formula & space group & theory & longitudinal speed of sound in a polycrystal [km/s] & transverse speed of sound in a polycrystal [km/s] & elastic Debye temperature [K] & lab value \\
\hline
TaCrMn & Imma & PBEsol & 5.489 & 2.629 & 373.5 & - \\
AlNiMoTi & F-43m & PET-OMat-S (machine-learned potential) & 5.771 & 2.766 & 382.3 & - \\
AlTi$_2$Ru$_3$ & P-3m1 & PBEsol & 6.653 & 3.588 & 497.5 & - \\
Pt$_2$NbTaS$_6$Se$_2$ & Cm & rVV10 & 3.572 & 2.055 & 248.7 & - \\
PtNiCo$_2$Ca$_4$N$_4$ & Fmmm & PBEsol & 6.053 & 3.329 & 450.6 & - \\
MgSnF6 & Fm-3m & PET-MAD-S 1.6+D3(BJ) (machine-learned potential) & 6.248 & 3.417 & 457.9 & - \\
SnAgY$_2$ & Fm-3m & PET-OMAD-S (machine-learned potential) & 3.788 & 1.866 & 215.7 & - \\
RhZr$_3$ & Pm-3n & SevenNet-0 (machine-learned potential) & 4.108 & 1.130 & 141.6 & RhZr3 (amorphous): Debye temperature = 191 K (calorimetric, liquid quenched) \\